DFT results

Na3Ni4O8 in C2/m by r2SCAN+U (remark: the magnetic order is undecided) → net moment 0.07 μB per atom